Simulation summary

HSE06 gives Zn on Ge's site in free-standing monolayer GeSe (puckered) (remark: such sites, shapes and spins missed their lab check) a total magnetic moment (spin only) in charge state -1 of 1 μ_B, a d(Zn–Se) to the nearest neighbour at q = -1 of 2.46 Å, a q_Bader(Zn), charge state -1 of 0.82 e, a total magnetic moment (spin only) in charge state -2 of 0.0 μ_B, a d(Zn–Se) to the nearest neighbour at q = -2 of 2.45 Å and a q_Bader(Zn), charge state -2 of 0.82 e.